First-principles data

Hg4MgTe5 (010) surface in R3m, No. 160, 9.2 Å thick film by HSE06 hybrid DFT → IP 5.52 eV